Formula & Space group & Case & Theory & Remark & Result \\
\hline
Bi3O4F & P2/c & electrons & HSE06 + SOC & - & peak thermoelectric power factor per relaxation time at 300 K for a thermopower magnitude of 100 μV/K or more 3.1 ×10¹⁰ W/(m K² s); peak thermoelectric power factor per relaxation time at 600 K for a thermopower magnitude of 100 μV/K or more 14 ×10¹⁰ W/(m K² s) \\
MgZnTe$_{2}$ & Pmn2$_{1}$ & CB electrons & HSE06 + SOC & - & peak thermoelectric power factor per relaxation time at 300 K for a thermopower magnitude of 100 μV/K or more 1.6 ×10¹⁰ W/(m K² s) \\
AgScS$_{2}$ & P$\bar{3}$m1 & free holes & HSE06 + SOC & - & maximum S²σ/τ at 300 K 40 ×10¹⁰ W/(m K² s); maximum S²σ/τ at 600 K 100 ×10¹⁰ W/(m K² s); maximum S²σ/τ at 900 K 150 ×10¹⁰ W/(m K² s) \\
ScIn3S6 & R3 & electrons & HSE06 + SOC & - & maximum S²σ/τ at 300 K 5.1 ×10¹⁰ W/(m K² s); maximum S²σ/τ at 600 K 13 ×10¹⁰ W/(m K² s); maximum S²σ/τ at 900 K 22 ×10¹⁰ W/(m K² s) \\
Ba$_{3}$WO$_{6}$ (tribarium tungstate) & Fm$\bar{3}$m & free holes & r2SCAN + SOC & - & maximum S²σ/τ at 300 K 53 ×10¹⁰ W/(m K² s); maximum S²σ/τ at 600 K 68 ×10¹⁰ W/(m K² s); maximum S²σ/τ at 900 K 72 ×10¹⁰ W/(m K² s) \\
Ca$_{3}$Zr$_{2}$O$_{7}$ & Cmcm & free holes & HSE06 + SOC & - & maximum S²σ/τ at 300 K 11 ×10¹⁰ W/(m K² s); maximum S²σ/τ at 600 K 21 ×10¹⁰ W/(m K² s); maximum S²σ/τ at 900 K 24 ×10¹⁰ W/(m K² s) \\
Bi$_{2}$MgTe$_{4}$ & R$\bar{3}$m & free holes & HSE06 + SOC & - & peak thermoelectric power factor per relaxation time at 300 K for a thermopower magnitude of 100 μV/K or more 3.6 ×10¹⁰ W/(m K² s) \\
Al(IO3)3 & P63 & electrons & r2SCAN + SOC & - & maximum S²σ/τ at 300 K 5.4 ×10¹⁰ W/(m K² s); maximum S²σ/τ at 600 K 8.3 ×10¹⁰ W/(m K² s); maximum S²σ/τ at 900 K 9.5 ×10¹⁰ W/(m K² s) \\
In$_{2}$AsP & P$\bar{4}$m2 & free holes & r2SCAN + SOC & The undoped crystal's own electrons and holes change the coefficient by 10 μV/K or more up to 10¹⁸ per cm³ at 600 K and up to 10¹⁹ at 900 K, and the second set's often at heavier doping and lower temperature too. Those values hang on the gap, and on giving electrons and holes the same relaxation time. r2SCAN usually makes a gap too narrow. HSE06 gives these bands a gap of 0.81 eV & peak thermoelectric power factor per relaxation time at 300 K for a thermopower magnitude of 100 μV/K or more 7.7 ×10¹⁰ W/(m K² s); peak thermoelectric power factor per relaxation time at 600 K for a thermopower magnitude of 100 μV/K or more 34 ×10¹⁰ W/(m K² s) \\
ZnInPS & R3m & CB electrons & r2SCAN + SOC & - & maximum S²σ/τ at 300 K 1.5 ×10¹⁰ W/(m K² s); maximum S²σ/τ at 600 K 4.2 ×10¹⁰ W/(m K² s); maximum S²σ/τ at 900 K 7.7 ×10¹⁰ W/(m K² s) \\
Nb2Co2InSb & I-42d & holes & r2SCAN + SOC & The undoped crystal's own electrons and holes change the coefficient by 10 μV/K or more up to 10¹⁹ per cm³ at 900 K, and the second set's often at heavier doping and lower temperature too. Those values hang on the gap, and on giving electrons and holes the same relaxation time. HSE06 gives these bands a gap of 0.89 eV & peak thermoelectric power factor per relaxation time at 300 K for a thermopower magnitude of 100 μV/K or more 5.7 ×10¹⁰ W/(m K² s) \\
Sr(BrO3)2·H2O & C2/c & holes & r2SCAN + SOC & The holes are so heavy that they may hop rather than move in bands, which the calculation assumes & maximum S²σ/τ at 300 K 10 ×10¹⁰ W/(m K² s); maximum S²σ/τ at 600 K 11 ×10¹⁰ W/(m K² s); maximum S²σ/τ at 900 K 11 ×10¹⁰ W/(m K² s) \\
Ba(N$_{3}$)$_{2}$ (barium azide) & P2$_{1}$/m & CB electrons & r2SCAN + SOC & - & maximum S²σ/τ at 300 K 6.0 ×10¹⁰ W/(m K² s); maximum S²σ/τ at 600 K 12 ×10¹⁰ W/(m K² s); maximum S²σ/τ at 900 K 20 ×10¹⁰ W/(m K² s) \\
BaTa6O16 & Amm2 & holes & HSE06 + SOC & - & maximum S²σ/τ at 300 K 6.9 ×10¹⁰ W/(m K² s); maximum S²σ/τ at 600 K 13 ×10¹⁰ W/(m K² s); maximum S²σ/τ at 900 K 22 ×10¹⁰ W/(m K² s) \\
HfTiO$_{4}$ (hafnium titanate) & Cmmm & free holes & HSE06 + SOC & - & maximum S²σ/τ at 300 K 5.8 ×10¹⁰ W/(m K² s); maximum S²σ/τ at 600 K 16 ×10¹⁰ W/(m K² s); maximum S²σ/τ at 900 K 31 ×10¹⁰ W/(m K² s) \\
Sr$_{3}$TeS$_{2}$ & P$\bar{3}$m1 & CB electrons & r2SCAN + SOC & - & maximum S²σ/τ at 300 K 10 ×10¹⁰ W/(m K² s); maximum S²σ/τ at 600 K 29 ×10¹⁰ W/(m K² s); maximum S²σ/τ at 900 K 50 ×10¹⁰ W/(m K² s) \\